DFT results

formula	method	valence offset (film less substrate) [eV]	conduction offset (film less substrate) [eV]
P21/c Sr2B2O5(100)/I-42d CuInS2(101) interface	r²SCAN+rVV10 with HSE06 band edges	-2.08	2.90
Pnma CaZrO3(010)/I-42d CuGaS2(101) interface	r²SCAN+rVV10 with HSE06 band edges	-1.65	1.79
R-3m RbLuS2(10-11)/Fd-3m Si(100) interface	r²SCAN+rVV10 with HSE06 band edges	-1.72	0.394
P-6m2 InSe(0001)/Fm-3m PbS(100) interface, fit 2	r²SCAN+rVV10 with HSE06 band edges	-1.12	-0.461